BaCa$_{2}$Cu$_{6}$Zn$_{9}$ (P6/mmm) | r²SCAN | magnetization M: 0.00 Bohr magnetons per atom